According to r2SCAN ΔSCF on HSE06 geometries, the mean line of the regular Ge atoms inside the amorphous GeO2 in a stack of Ge(111)–GeO$_2$ interface (remark: one small model of the interface; includes this model's interface dipole) has a difference of the Ge 2p binding energy from that of gaseous GeH4 (the solid's counted from the valence band maximum of Ge, and the gas's from the vacuum level) of -5.22 eV.